| Crystal | System | Functional | Remark | Result |
|---|---|---|---|---|
| SrTiO3 in the perovskite structure with 2 La and 2 Sc substituting for Sr and Ti, respectively, per 8 f.u. | single quasirandom supercell relaxed to zero stress, Cc, pseudocubic axes ordered a ≤ b ≤ c | PBEsol on r2SCAN+rVV10 geometries | not checked against measurements | mean Born effective charge Z*aa of La 4.07 e; site-averaged b-axis Born effective charge of lanthanum 4.07 e; average Born effective charge of La along the c axis 4.34 e; mean Born effective charge Z*aa of Sr 2.60 e; site-averaged b-axis Born effective charge of strontium 2.60 e; average Born effective charge of Sr along the c axis 2.53 e |
| LaAlO3 in its perovskite form | (001) film at +2% biaxial strain, space group Imma, pseudocubic axes a ≤ b | PBEsol on r2SCAN+rVV10 geometries | not checked against measurements | mean Born effective charge Z*aa of La 4.49 e; site-averaged b-axis Born effective charge of lanthanum 4.49 e; average Born effective charge of La along the c axis 4.29 e; mean Born effective charge Z*aa of Al 2.95 e; site-averaged b-axis Born effective charge of aluminum 2.95 e; average Born effective charge of Al along the c axis 2.92 e |